Calculations on the etch step (*Ge)GeCl3 → *GeCl + GeCl2(g) (GeCl2 leaving; once the site has reacted with 2 HCl) on H/Ge(100)-(2×1) with H-Ge-Ge-H dimers (1.28 nm² cell) with RPBE//r²SCAN+rVV10 (remark: not checked against measurements; may include the relief of strain in an etched pit) yield a reaction energy (to the adsorbed products, before desorption) of -0.02 eV.
With r²SCAN+rVV10//rev-vdW-DF2, we obtain for the reaction cyclo[CH2CH2CH2CHCH]* → cyclo[CH2CH2CHCHCH]* + H* on Al/Cu-terminated η2-CuAl(001) (axes b < c < a) (remark: not checked against measurements) a reaction energy (each species adsorbed separately) of 0.38 eV.